Computed values

TiW4 (001) surface (C2/m), 8.2 Å thick film by GGA-PBE -> mean density of states in a window of roughly ±0.2 eV centred on E_F 0.938 states/eV per atom
Ti2CTe2 (I4/mmm), sheet, 3 layers by r2SCAN+rVV10 -> mean density of states in a window of roughly ±0.2 eV centred on E_F 0.660 states/eV per atom